DFT results

Crystal  Symmetry  System  Method  Remark  Result
α-quartz GeO2  P3121  Y on Ge's site next to a vacancy of O, charge 0, spin 1/2, about C1 symmetry  PBEsol on HSE06 geometries  this charge is never the stable one  net spin on all the Ge atoms 0.49 electrons; net spin on all the O atoms 0.50 electrons; net spin on all the Y atoms 0.00 electrons
monoclinic ZrO₂  -  Ge_Zr–N_O complex, charge 0, spin 1/2, on the O site with 3 Zr at a mean 2.09 Å, about C1 symmetry  r2SCAN on HSE06 geometries  this charge is never the stable one  net spin on all the Ge atoms -0.01 electrons; net spin on all the N atoms 0.89 electrons; net spin on all the O atoms 0.14 electrons; net spin on all the Zr atoms -0.02 electrons
Ge  -  V_Ge–Hᵢ complex, at the measured lattice, charge -2, spin 1/2, about Cs symmetry  PBEsol on HSE06 geometries  probably depends on the cell's size; sensitive to the k-mesh  net spin on all the Ge atoms 0.98 electrons; net spin on all the H atoms 0.02 electrons
zinc-blende SiGe  F-43m  Hg_Si, an ordered alloy, charge 0, spin 1, about C3v symmetry  DD-PBE0 on HSE06 geometries  the ground state is unsure  net spin on all the Ge atoms 1.16 electrons; net spin on all the Hg atoms 0.20 electrons; net spin on all the Si atoms 0.64 electrons